First-principles data

Formula	Symmetry	Method	Result
Ir2AuIn4	#166	r²SCAN	resistivity times mean free path along worst axis 16.6 ×10⁻¹⁶ Ω m²
MgH4C4O6	#15	r²SCAN	elastic constant (C44) 23.8 GPa; elastic constant (C55) 24.6 GPa; elastic constant (C66) 25.9 GPa; elastic constant (C15) -13.8 GPa; elastic constant (C25) -15.2 GPa; elastic constant (C35) -4.7 GPa
Ca2EuSbO6	Pc	r²SCAN	site moments (Eu) 5.97 μB
Sr2Ca2Mg	#139	r²SCAN	mean Bader basin volume (Sr) 29.0 Å³; mean Bader basin volume (Ca) 51.6 Å³; mean Bader basin volume (Mg) 55.8 Å³